Computed values

compound; space group; system; functional; remark; result
Ga1 Sr3 Zn3; P1̄, No. 2; -; PET-MAD-S 1.6 (machine-learned potential); without LO-TO splitting; highest zone-center phonon 176 cm⁻¹
KH4F5; C2/c; Ra substituting for K, 1 in 4; r²SCAN; -; "lattice constant a 8.931 Å; lattice constant b 13.37 Å; lattice constant c 6.313 Å; mean distance from the doped site to its 8 nearest neighbours 2.811 Å; change in volume per atom 7.507 %"